Simulation summary

With transition-state theory on r2SCAN+rVV10, we obtain for the etch step (*Si)2(*SiBr)SiBr + HBr(g) → (*Si)2SiBr2 + *SiHBr (HBr breaking the Si-Si dimer bond) on Si(100)(2×1)-Br, one Br atop each dimer atom (simulation cell with a 1.18 nm² cross-section parallel to the surface) (remark: this method missed its lab check on barriers) a log10 of the rate of crossing the barrier in s⁻¹ (from the gas at 1 Torr, per free site, 25 °C) of -27.5, a log10 of the rate of crossing the barrier in s⁻¹ (from the gas at 1 Torr, per free site, 250 °C) of -14.6, a log10 of the rate of crossing the barrier in s⁻¹ (from the gas at 1 Torr, per free site, 600 °C) of -7.6, a log10 of the rate constant of crossing the barrier in s⁻¹ (from the adsorbed state, 25 °C) of -21.6 and a log10 of the rate constant of crossing the barrier in s⁻¹ (from the adsorbed state, 250 °C) of -7.6.